Within DFT-r2SCAN, Hf₅Mn₄Cu [P4/mmm] is found to have a 5d-projected electron count per Hf site in the occupied bands of 3.2, an occupied Hf 5d band center relative to the Fermi level of -2.11 eV, a 3d-projected electron count per Mn site in the occupied bands of 5.8, an occupied Mn 3d band center relative to the Fermi level of -1.92 eV, a 3d-projected electron count per Cu site in the occupied bands of 9.6 and an occupied Cu 3d band center relative to the Fermi level of -3.57 eV.
Within r2SCAN+rVV10, In₁₂SnBi₇ [R-3] is found to have a 6s-projected electron count per Bi site in the occupied bands of 1.8, an occupied Bi 6s band center relative to the Fermi level of -10.64 eV, a 6p-projected electron count per Bi site in the occupied bands of 3.1 and an occupied Bi 6p band center relative to the Fermi level of -2.53 eV.
FeCo6Ga [P-6m2] was studied in DFT-r2SCAN, where its 4p-projected electron count per Ga site in the occupied bands equals 2.9 and its occupied Ga 4p band center relative to the Fermi level equals -4.42 eV.
Within DFT-r2SCAN, TlIr₂F₁₁ [Ibam] is found to have a 6s-projected electron count per Tl site in the occupied bands of 1.9, a centroid of the occupied Tl 6s PDOS (E_VBM = 0) of -2.26 eV, a 6p-projected electron count per Tl site in the occupied bands of 0.3, a centroid of the occupied Tl 6p PDOS (E_VBM = 0) of -4.82 eV, a 5d-projected electron count per Ir site in the occupied bands of 6.1 and a centroid of the occupied Ir 5d PDOS (E_VBM = 0) of -4.85 eV.
Sr2Pt5Ge4 [Fmmm] was studied in DFT-r2SCAN, where its 5d-projected electron count per Pt site in the occupied bands equals 9.1, its occupied Pt 5d band center relative to the Fermi level equals -3.92 eV, its 4s-projected electron count per Ge site in the occupied bands equals 1.5, its occupied Ge 4s band center relative to the Fermi level equals -9.31 eV, its 4p-projected electron count per Ge site in the occupied bands equals 3.0 and its occupied Ge 4p band center relative to the Fermi level equals -4.07 eV.
Within DFT-r2SCAN, Y₂ScZnC [P4/mmm] is found to have a 2p-projected electron count per C site in the occupied bands of 3.5 and an occupied C 2p band center relative to the Fermi level of -1.98 eV.
Within DFT-r2SCAN, CrTiO₄(SO₄) [P1] is found to have a 3d-projected electron count per Cr site in the occupied bands of 3.8, a centroid of the occupied Cr 3d PDOS (E_VBM = 0) of -4.04 eV, a 3d-projected electron count per Ti site in the occupied bands of 1.9, a centroid of the occupied Ti 3d PDOS (E_VBM = 0) of -3.71 eV, a 3p-projected electron count per S site in the occupied bands of 1.2 and a centroid of the occupied S 3p PDOS (E_VBM = 0) of -6.06 eV.
Within DFT-r2SCAN, Ru₂NbSn [I4/mmm] is found to have a 4d-projected electron count per Ru site in the occupied bands of 7.5, an occupied Ru 4d band center relative to the Fermi level of -2.78 eV, a 4d-projected electron count per Nb site in the occupied bands of 4.0, an occupied Nb 4d band center relative to the Fermi level of -3.44 eV, a 5s-projected electron count per Sn site in the occupied bands of 1.2 and an occupied Sn 5s band center relative to the Fermi level of -9.13 eV.
Within DFT-r2SCAN, CaGaGe [C2/m] is found to have a 4s-projected electron count per Ga site in the occupied bands of 1.2, an occupied Ga 4s band center relative to the Fermi level of -6.88 eV, a 4p-projected electron count per Ga site in the occupied bands of 2.3, an occupied Ga 4p band center relative to the Fermi level of -3.90 eV, a 4s-projected electron count per Ge site in the occupied bands of 1.5 and an occupied Ge 4s band center relative to the Fermi level of -8.59 eV.
Within DFT-r2SCAN, Zr₂Ir₃Si₄ [Cmce] is found to have a 4d-projected electron count per Zr site in the occupied bands of 3.2, an occupied Zr 4d band center relative to the Fermi level of -2.71 eV, a 5d-projected electron count per Ir site in the occupied bands of 8.1, an occupied Ir 5d band center relative to the Fermi level of -3.83 eV, a 3p-projected electron count per Si site in the occupied bands of 2.8 and an occupied Si 3p band center relative to the Fermi level of -4.56 eV.
Within r2SCAN+rVV10, MnHfSe₄ [P2/m] is found to have a 3d-projected electron count per Mn site in the occupied bands of 5.3, an occupied Mn 3d band center relative to the Fermi level of -3.79 eV, a 5d-projected electron count per Hf site in the occupied bands of 2.7, a 4p-projected electron count per Se site in the occupied bands of 4.5 and an occupied Se 4p band center relative to the Fermi level of -3.07 eV.
Nd₃CuSnS₇ [P6₃] was studied in DFT-r2SCAN, where its 5d-projected electron count per Nd site in the occupied bands equals 1.8, its 3d-projected electron count per Cu site in the occupied bands equals 9.7, its centroid of the occupied Cu 3d PDOS (E_VBM = 0) equals -1.61 eV, its 5s-projected electron count per Sn site in the occupied bands equals 1.2, its centroid of the occupied Sn 5s PDOS (E_VBM = 0) equals -8.67 eV and its 5p-projected electron count per Sn site in the occupied bands equals 1.9.
Within r2SCAN+rVV10, CsAgZrTe₃ [P2₁/m] is found to have a 5p-projected electron count per Cs site in the occupied bands of 6.0, a centroid of the occupied Cs 5p PDOS (E_VBM = 0) of -9.12 eV, a 4d-projected electron count per Ag site in the occupied bands of 9.9, a centroid of the occupied Ag 4d PDOS (E_VBM = 0) of -4.61 eV, a 4d-projected electron count per Zr site in the occupied bands of 2.8 and a centroid of the occupied Zr 4d PDOS (E_VBM = 0) of -2.82 eV.
BaSr₃Ca₂ [Cmcm] was studied in DFT-r2SCAN, where its 5p-projected electron count per Ba site in the occupied bands equals 6.0 and its centroid of the occupied Ba 5p PDOS (E_VBM = 0) equals -14.61 eV.
La2NiMnO6 [Fm-3m] was studied in r2SCAN+U, where its 5d-projected electron count per La site in the occupied bands equals 1.1, its centroid of the occupied La 5d PDOS (E_VBM = 0) equals -3.40 eV, its 4f-projected electron count per La site in the occupied bands equals 0.2, its centroid of the occupied La 4f PDOS (E_VBM = 0) equals -2.39 eV, its 3d-projected electron count per Ni site in the occupied bands equals 8.1 and its centroid of the occupied Ni 3d PDOS (E_VBM = 0) equals -3.02 eV.
AuGaSn [P-1] was studied in DFT-r2SCAN, where its 5s-projected electron count per Sn site in the occupied bands equals 1.6, its occupied Sn 5s band center relative to the Fermi level equals -6.89 eV, its 5p-projected electron count per Sn site in the occupied bands equals 2.4 and its occupied Sn 5p band center relative to the Fermi level equals -3.55 eV.